Computed values

Calculations on thermal ALD of RhAl on Al/Rh-terminated RhAl(110) from Rh(C2H4)2Cp, then AlH3(N(CH3)3) (doses: 10 Pa for 2 s then 100 Pa for 10 s, with 5 s purges) with a mean-field microkinetic model on RPBE//rev-vdW-DF2 (worse than guessing on published processes) (remark: this model missed its lab check; the model has no sink for the precursor's carbon, so any that stays limits growth; the cycles deposit an excess of the co-reactant's metal; the co-reactant alone keeps depositing its own metal) yield a net growth per cycle of aluminum at a deposition temperature of 100 °C of 26 atoms/nm² and a net growth per cycle of rhodium at a deposition temperature of 100 °C of 0.00 atoms/nm².
Calculations on thermal ALD of CuAl on Al/Cu-terminated η2-CuAl(001) (axes b < c < a) from Cu(hfac)(vtms), then AlCl3, then H2 (doses: 10 Pa for 2 s then 100 Pa for 10 s then 100 Pa for 10 s, with 5 s purges, hfac: hexafluoroacetylacetonate, vtms: vinyltrimethylsilane, SiC5H12) with a mean-field microkinetic model on optB88-vdW//rev-vdW-DF2 (worse than guessing on published processes) (remark: this model missed its lab check; the precursor already loosens a ligand as it lands; the model has no sink for the precursor's carbon, so any that stays limits growth; saturation is unsure, as dense layers rebuild the surface; no growth of CuAl, with solid Al2O3 favoured; that may be false, as this functional puts deposition too far uphill; not yet steady) yield a net growth per cycle of aluminum at a deposition temperature of 200 °C of -0.0058 atoms/nm², a net growth per cycle of copper at a deposition temperature of 200 °C of 0.00 atoms/nm², a net growth per cycle of aluminum at a deposition temperature of 300 °C of -0.038 atoms/nm² and a net growth per cycle of copper at a deposition temperature of 300 °C of 0.00 atoms/nm².
With a mean-field microkinetic model on RPBE//rev-vdW-DF2 (worse than guessing on published processes), we obtain for thermal ALD of Ni2Al3 on Al-terminated Ni2Al3(10-11) from Ni(dmap)2, then Al(CH3CH(CH2)CH3)3 (doses: 10 Pa for 2 s then 100 Pa for 10 s, with 5 s purges, dmap: 1-dimethylamino-2-propoxide) (remark: this model missed its lab check; growth from the precursor alone may be false; the precursor already loosens a ligand as it lands; the model has no sink for the precursor's carbon, so any that stays limits growth; saturation is unsure, as dense layers rebuild the surface; no growth of Ni2Al3, with solid Al2O3 favoured; that may be false, as this functional puts deposition too far uphill) a net growth per cycle of aluminum at a deposition temperature of 100 °C of 0.00 atoms/nm² and a net growth per cycle of nickel at a deposition temperature of 100 °C of 0.00 atoms/nm².
Calculations on Ni(EtCp)2/AlH(CH$_3$)$_2$ thermal ALD of NiAl on Al-terminated NiAl(100) (doses: 10 Pa for 2 s then 100 Pa for 10 s, with 5 s purges) with a mean-field microkinetic model on r²SCAN+rVV10//rev-vdW-DF2 (worse than guessing on published processes) (remark: this model missed its lab check; the model has no sink for the precursor's carbon, so any that stays limits growth; saturation is unsure, as dense layers rebuild the surface; the cycles deposit an excess of the co-reactant's metal, with solid C favoured; the co-reactant alone keeps depositing its own metal) yield a net growth per cycle of aluminum at a deposition temperature of 200 °C of 2600 atoms/nm², a net growth per cycle of nickel at a deposition temperature of 200 °C of 0.027 atoms/nm², a net growth per cycle of aluminum at a deposition temperature of 400 °C of 1e+06 atoms/nm² and a net growth per cycle of nickel at a deposition temperature of 400 °C of 0.0092 atoms/nm².
Calculations on thermal ALD of RuAl on Al/Ru-terminated RuAl(110) from Ru3(CO)12, then Al(CH3CH(CH2)CH3)3 (doses: 10 Pa for 2 s then 100 Pa for 10 s, with 5 s purges) with a mean-field microkinetic model on r²SCAN+rVV10//rev-vdW-DF2 (worse than guessing on published processes) (remark: this model missed its lab check; growth from the precursor alone may be false; the model has no sink for the precursor's carbon, so any that stays limits growth; the slab's lower magnetic state isn't used; unlimited, CVD-like growth from an endless supply of gas, off the film's composition, with solid C favoured) yield a net growth per cycle of aluminum at a deposition temperature of 300 °C of 6.8 atoms/nm², a net growth per cycle of ruthenium at a deposition temperature of 300 °C of 15 atoms/nm², a net growth per cycle of aluminum at a deposition temperature of 400 °C of 140 atoms/nm² and a net growth per cycle of ruthenium at a deposition temperature of 400 °C of 1700 atoms/nm².
With a mean-field microkinetic model on optB88-vdW//rev-vdW-DF2 (worse than guessing on published processes), we obtain for thermal ALD of CuAl2 on Al/Cu-terminated θ-CuAl2(101) from Cu(hfac)(vtms), then Al(CH3)2Cl, then H2 (doses: 10 Pa for 2 s then 100 Pa for 10 s then 100 Pa for 10 s, with 5 s purges, hfac: hexafluoroacetylacetonate, vtms: vinyltrimethylsilane, SiC5H12) (remark: this model missed its lab check; the precursor already loosens a ligand as it lands; the model has no sink for the precursor's carbon, so any that stays limits growth; some by-products' volatility is assumed; saturation is unsure, as dense layers rebuild the surface; no growth of CuAl2, with solid Al2O3 favoured; that may be false, as this functional puts deposition too far uphill) a net growth per cycle of aluminum at a deposition temperature of 300 °C of 0.00 atoms/nm² and a net growth per cycle of copper at a deposition temperature of 300 °C of 0.00 atoms/nm².
Calculations on thermal ALD of Al3Sc on Al/Sc-terminated Al3Sc(111) from Sc(MeCp)3, then Al(CH3)2Cl, then H2 (doses: 10 Pa for 2 s then 100 Pa for 10 s then 100 Pa for 10 s, with 5 s purges) with a mean-field microkinetic model on optB88-vdW//rev-vdW-DF2 (worse than guessing on published processes) (remark: this model missed its lab check; growth from the precursor alone may be false; the precursor already loosens a ligand as it lands; the model has no sink for the precursor's carbon, so any that stays limits growth; no growth of Al3Sc, with solid C favoured; that may be false, as this functional puts deposition too far uphill; not yet steady) yield a net growth per cycle of aluminum at a deposition temperature of 200 °C of -0.0099 atoms/nm².
With a mean-field microkinetic model on rev-vdW-DF2 (worse than guessing on published processes), we obtain for the Ir(acac)(CO)2/AlCl3/H2 thermal ALD process for IrAl on Al/Ir-terminated IrAl(110) (doses: 10 Pa for 2 s then 100 Pa for 10 s then 100 Pa for 10 s, with 5 s purges, acac: acetylacetonate) (remark: this model missed its lab check; growth from the precursor alone may be false; the model has no sink for the precursor's carbon, so any that stays limits growth; no growth of IrAl, with solid Al2O3 favoured; that may be false, as this functional puts deposition too far uphill; not yet steady) a net growth per cycle of aluminum at a deposition temperature of 100 °C of -0.0093 atoms/nm² and a net growth per cycle of iridium at a deposition temperature of 100 °C of 0.036 atoms/nm².